Calculated properties

compound & symmetry & theory & result \\
\hline
tetragonal AgAu$_4$Zn$_2$ & I4/mmm & DFT (r2SCAN) & electric field gradient (EFG) V$_{zz}$ at gold nuclei 19.5 ×10²¹ V/m²; quadrupole asymmetry parameter for gold 0.62; Au quadrupolar coupling magnitude 258 MHz; highest zero-field quadrupole resonance frequency of the Au nuclei 137 MHz \\
Au3O2(CO3)2 & P21/c & DFT (r2SCAN) & electric field gradient (EFG) V$_{zz}$ at carbon nuclei 2.86 ×10²¹ V/m² \\
Cs8Au3Br4F & R-3m & r2SCAN+rVV10 & electric field gradient (EFG) V$_{zz}$ at gold nuclei -1.89 ×10²¹ V/m²; quadrupole asymmetry parameter for gold 0.97; Au quadrupolar coupling magnitude 25.0 MHz; highest zero-field quadrupole resonance frequency of the Au nuclei 14.3 MHz \\
monoclinic Sr$_2$Al & C2/m & DFT (r2SCAN) & electric field gradient (EFG) V$_{zz}$ at aluminum nuclei 1.33 ×10²¹ V/m²; quadrupole asymmetry parameter for aluminum 0.26; Al quadrupolar coupling magnitude 4.71 MHz; highest zero-field quadrupole resonance frequency of the Al nuclei 1.40 MHz \\
BaPd2PtIn4 & R-3m & DFT (r2SCAN) & electric field gradient (EFG) V$_{zz}$ at platinum nuclei -1.84 ×10²¹ V/m²; quadrupole asymmetry parameter for platinum 0.00 \\
CaNbIr & P4/nmm & DFT (r2SCAN) & electric field gradient (EFG) V$_{zz}$ at iridium nuclei -14.1 ×10²¹ V/m²; quadrupole asymmetry parameter for iridium 0.00; Ir quadrupolar coupling magnitude 279 MHz; highest zero-field quadrupole resonance frequency of the Ir nuclei 140 MHz \\
monoclinic Rh$_2$PtZn & Cm & DFT (r2SCAN) & electric field gradient (EFG) V$_{zz}$ at platinum nuclei 2.95 ×10²¹ V/m²; quadrupole asymmetry parameter for platinum 0.43 \\
orthorhombic FrAuS & Cmcm & r2SCAN+rVV10 & electric field gradient (EFG) V$_{zz}$ at gold nuclei -56.6 ×10²¹ V/m²; quadrupole asymmetry parameter for gold 0.13; Au quadrupolar coupling magnitude 749 MHz; highest zero-field quadrupole resonance frequency of the Au nuclei 376 MHz \\
hexagonal Sc$_4$AuC$_2$Bi & P-6m2 & DFT (r2SCAN) & electric field gradient (EFG) V$_{zz}$ at gold nuclei 2.09 ×10²¹ V/m²; quadrupole asymmetry parameter for gold 0.00; Au quadrupolar coupling magnitude 27.7 MHz; highest zero-field quadrupole resonance frequency of the Au nuclei 13.8 MHz \\
tetragonal Tl$_5$AuCl$_4$ & I4/m & r2SCAN+rVV10 & electric field gradient (EFG) V$_{zz}$ at gold nuclei -2.09 ×10²¹ V/m²; quadrupole asymmetry parameter for gold 0.00; Au quadrupolar coupling magnitude 27.6 MHz; highest zero-field quadrupole resonance frequency of the Au nuclei 13.8 MHz \\
tetragonal Zr$_2$Pt$_2$In & P4$_2$/mnm & DFT (r2SCAN) & electric field gradient (EFG) V$_{zz}$ at platinum nuclei -11.8 ×10²¹ V/m²; quadrupole asymmetry parameter for platinum 0.89 \\
Mg3IrGa & Pmmn & DFT (r2SCAN) & electric field gradient (EFG) V$_{zz}$ at iridium nuclei 10.1 ×10²¹ V/m²; quadrupole asymmetry parameter for iridium 0.49; Ir quadrupolar coupling magnitude 199 MHz; highest zero-field quadrupole resonance frequency of the Ir nuclei 104 MHz \\